Calculated properties

film of Fm-3m CaO(100) on P63mc ZnO(11-20), fit 2 by r2SCAN+rVV10 → interfacial work of separation 1.01 J/m², minimum distance across the interface d_min 2.03 angstrom, interface dipole potential step ΔV -2.19 eV